First-principles data

| Compound | System | Method | Remark | Result |
|---|---|---|---|---|
| a-In–Ga–Zn–O with cation ratio In:Ga:Zn = 2:1:3 | Zn atom (bonded to 5 O; 3.72 Å from the defect) at interstitial H (charge -1; as H on metal; nearest metals Zn at 1.9 Å, In at 1.9 Å, Zn at 2.1 Å, Zn at 2.2 Å and In at 3.4 Å) | r²SCAN | such values missed their lab check; a learned potential made the glass; usually not the lowest form at this charge; includes a lasting rearrangement of the glass | ⁶⁷Zn quadrupole coupling constant (C_Q) 17.5 MHz; quadrupolar asymmetry parameter η_Q 0.28 |
| α-Al2O3 | rhodium in an interstitial position, q = +1, S = 1, approximate S6 symmetry | r²SCAN on HSE06 geometries | - | net spin magnetization summed over all Al sites -0.02 electrons; net spin magnetization summed over all O sites 0.54 electrons; net spin magnetization summed over all Rh sites 1.48 electrons |